transition-state theory on HSE06-D3(BJ)//r2SCAN+rVV10 predicts that the reaction O-H* + Mo(cht)(CO)3 → O-Mo(CO)3(cht·H)* (Mo(cht)(CO)3 = tricarbonyl(cycloheptatriene)molybdenum) at a full inhibitor layer of bis(dimethylamino)dimethylsilane (bound by SiMe2(NMe2)2 + H* → SiC4H12N* + C2H7N; 2.1 per nm²) on amorphous SiO2 surface bearing 4.1 OH groups per nm² (surface cell area 1.45 nm², p = 10 Pa) (remark: not checked against measurements; one patch of a glass that a learned potential made; the product can fall back, so it assumes a further step that takes 1 s; the slab has a lower form; with estimated vibrations) has a base-10 logarithm of the per-site net rate in s⁻¹ at 150 °C, assuming no competing reactions of -20.7, a base-10 logarithm of the per-site net rate in s⁻¹ at 250 °C, assuming no competing reactions of -19.4 and a base-10 logarithm of the per-site net rate in s⁻¹ at 350 °C, assuming no competing reactions of -18.6.